Na3SbS3 (trisodium thioantimonite) in P213 by r²SCAN => highest phonon frequency 356 cm-1, highest longitudinal phonon frequency at gamma 355 cm-1, mean phonon frequency 156 cm-1, Debye temperature of the mean phonon frequency 300 K, widest phonon gap 71 cm-1, zero point energy 29.1 meV/atom
HfSi2O6 in C2/c by HSE => electronic permittivity 2.83, refractive index 1.68, birefringence 0.042, reflectance below the gap 0.065, electronic polarisability 10.3 Å³ per formula unit
NiMn2O8 in P-3 by r²SCAN+U+rVV10 => rms displacement along one axis at 298 K (Ni) 0.098 Å, rms displacement along one axis at 298 K (Mn) 0.098 Å, rms displacement along one axis at 298 K (O) 0.128 Å
ordered InSb0.5P0.5 in I-42d, holes by HSE06+SOC => Seebeck coefficient at 900 K (doping 1e+18 per cm³) 486 μV/K, Seebeck coefficient at 900 K (doping 1e+19 per cm³) 410 μV/K, Seebeck coefficient at 900 K (doping 1e+20 per cm³) 230 μV/K, Seebeck coefficient at 900 K (doping 1e+21 per cm³) 98 μV/K
MoSBr in F-43m by r²SCAN (remark: signs depend on the cell's orientation) => Pockels coefficient (r41) -2.89 pm/V
CdGa4As4S in R3m, 300 K by r²SCAN => frequency below which heat is carried (50%) 55 cm-1, frequency below which heat is carried (90%) 120 cm-1
Cr2O5 in Pmmn by r²SCAN+U+rVV10 => isochoric specific heat at 298 K 0.656 J/(g K)
CaAs in P-62m by r²SCAN+SOC (remark: The undoped crystal's own electrons and holes change the coefficient by 10 μV/K or more up to 10¹⁹ per cm³ at 300 K, up to 10²⁰ at 600 K and up to 10²⁰ at 900 K, and the second set's often at heavier doping and lower temperature too. Those values, of which some even have their sign reversed, hang on the gap, and on giving electrons and holes the same relaxation time. r2SCAN can close a real gap. HSE06 gives these bands a gap of 0.27 eV) => undoped conductivity over relaxation time (300 K) 1.7 ×10¹⁸ per Ω m s, undoped conductivity over relaxation time (600 K) 5.2 ×10¹⁸ per Ω m s, undoped conductivity over relaxation time (900 K) 10 ×10¹⁸ per Ω m s
ordered AlAs0.5P0.5 in P-4m2, electrons by r²SCAN+SOC => highest power factor over relaxation time (with a coefficient of at least 100 microvolt per K, 300 K) 2.3 ×10¹⁰ W/(m K² s), highest power factor over relaxation time (with a coefficient of at least 100 microvolt per K, 600 K) 10 ×10¹⁰ W/(m K² s), highest power factor over relaxation time (with a coefficient of at least 100 microvolt per K, 900 K) 27 ×10¹⁰ W/(m K² s)
scheelite-type BaWO4 in I41/a, at 300 K by r²SCAN => frequency below which heat is carried in 100 nm grains (50%) 50 cm-1, frequency below which heat is carried in 100 nm grains (90%) 186 cm-1
Cu2CdSiSeS3 in Cm by r²SCAN (remark: signs depend on the cell's orientation) => second-harmonic coefficient (d31) 13.8 pm/V, second-harmonic coefficient (d33) 8.25 pm/V, second-harmonic coefficient (d11) 5.37 pm/V, second-harmonic coefficient (d13) 3.15 pm/V, second-harmonic coefficient (d32) -2.84 pm/V, second-harmonic coefficient (d12) 0.67 pm/V
Cd3ZnSe4 in P-43m, Cd 3d5/2 core level by HSE => binding energy from the valence band top 401.74 eV